[r2SCAN meta-GGA] 4H-SiC in P63mc, Be on Si's site next to interstitial H, 4H polytype, charge -1, nearly C3v symmetry: H–C bond length at the defect = 1.075 Å, Be–H bond length at the defect = 1.566 Å, total magnetic moment (spin contribution) = 0 Bohr magnetons